Calculated properties

Within DFT-PBEsol, YAuSO in Cm, no. 8 (remark: doubtful: the cell and its end members may not have kept one structure) is found to have an energy of mixing from YAuO2 and YAuS2 in the R-3m structure of 22.31 meV/atom.